Ge1 N1 Sc2 Ti1 (P4/mmm) | PBEsol | C33: 313.2 GPa | C44: 69.23 GPa | Poisson's ratio (Hill): 0.265 | speed of sound (longitudinal, polycrystalline): 6.974 km s⁻¹ | polycrystalline shear wave velocity: 3.943 km s⁻¹ | elastic-constant Debye temperature T_D: 527.4 K
Br1 H1 O1 Rb2 (P21/m), +0.5% axial strain in the [001] direction | r²SCAN | elastic strain energy: 0.047 meV per atom | uniaxial stress (tension positive): 0.114 GPa